Q: What does LDA give for Ir₂FeCr [#47] (+3% biaxial strain in the (001) plane, other dimensions held)?
A: The mean density of states in a window of roughly ±0.2 eV centred on E_F is 1.135 states/eV per atom, the mean Fermi velocity ⟨v_F⟩ is 3.258 10⁵ m/s, the spin polarisation of the electronic states near the Fermi level is 4.72 %, the largest on-site spin moment is 2.105 μ_B, the magnetocrystalline anisotropy K per atom (K > 0 for an easy axis) is -0.269 meV per atom and the E_MCA/V (easy axis positive) is -3.303 MJ/m³.

Q: What does r²SCAN give for Au₄Pd₃Hf₂ [#12]?
A: The mean density of states in a window of roughly ±0.2 eV centred on E_F is 0.298 states/eV per atom.

Task: estimate the SCAN+rVV10 result for GaHf₂C [#160] (at 8 GPa) (remark: doubtful: the average over energy may be far from the value at the Fermi level itself, and can even change the other way).
Answer: mean density of states in a window of roughly ±0.2 eV centred on E_F 0.249 states/eV per atom

Q: What does HSE06+D3(BJ) give for 1T-titanium ditelluride [#164] (-2% biaxial strain in the (11-20) plane)?
A: The mean density of states in a window of roughly ±0.2 eV centred on E_F is 0.306 states/eV per atom, the mean Fermi velocity ⟨v_F⟩ is 5.688 10⁵ m/s, the elastic strain energy is 6.517 meV per atom and the ⟨σ_∥⟩ (tension positive) is -2.337 GPa.

Task: estimate the HSE06 result for AlMo₂Ti₃ [#123].
Answer: mean density of states in a window of roughly ±0.2 eV centred on E_F 0.676 states/eV per atom

Q: What does r²SCAN give for RuNaO₃ [#11]?
A: The mean density of states in a window of roughly ±0.2 eV centred on E_F is 0.293 states/eV per atom and the largest on-site spin moment is 0.625 μ_B.

Task: estimate the PBEsol result for Ti₄HfC₄P [#139] (on the lattice of HfZr4C4P).
Answer: mean density of states in a window of roughly ±0.2 eV centred on E_F 0.250 states/eV per atom

Q: What does rev-vdW-DF2 give for In2STe2 [R-3m]?
A: The mean density of states in a window of roughly ±0.2 eV centred on E_F is 0.405 states/eV per atom.

Q: What does WC give for Ga₃Rh₄Zr [#166] (+1% biaxial strain in the (0001) plane)?
A: The mean density of states in a window of roughly ±0.2 eV centred on E_F is 0.597 states/eV per atom.

Task: estimate the vdW-DF3-opt1 result for Pt2Mo-type Ni₂V (+1.2% biaxial strain in the (001) plane).
Answer: mean density of states in a window of roughly ±0.2 eV centred on E_F 0.894 states/eV per atom and mean Fermi velocity ⟨v_F⟩ 3.420 10⁵ m/s

Q: What does mTASK give for TaTi₅ [#189] (-1.2% uniaxial strain along [0001])?
A: The mean density of states in a window of roughly ±0.2 eV centred on E_F is 1.161 states/eV per atom.

Task: estimate the SCAN result for TiNbO4 [I-4m2] (+4.5% shear strain between [100] and [001]).
Answer: mean density of states in a window of roughly ±0.2 eV centred on E_F 0.359 states/eV per atom, spin polarisation of the electronic states near the Fermi level 76.72 % and largest on-site spin moment 0.516 μ_B

Q: What does HLE17 give for In₃Ni₄Y₂ [#164]?
A: The mean density of states in a window of roughly ±0.2 eV centred on E_F is 0.640 states/eV per atom.

Task: estimate the LDA result for CoRu₇W₂ [#156].
Answer: mean density of states in a window of roughly ±0.2 eV centred on E_F 0.929 states/eV per atom, spin polarisation of the electronic states near the Fermi level -1.58 % and largest on-site spin moment 0.364 μ_B

Task: estimate the PBEsol result for Sc4RhCo2Mg [R-3m].
Answer: mean density of states in a window of roughly ±0.2 eV centred on E_F 0.469 states/eV per atom

Q: What does OFR2 give for Sc₃Sb₂Te [#164]?
A: The mean density of states in a window of roughly ±0.2 eV centred on E_F is 0.378 states/eV per atom.